When Cl⁻ formation from gas-phase TaF4Cl⁻ by neutral loss of TaF4 is calculated with ωB97M-V//ωB97X-D3(BJ) (remark: not checked against measurements), the dissociation energy at 0 K is 2.23 eV.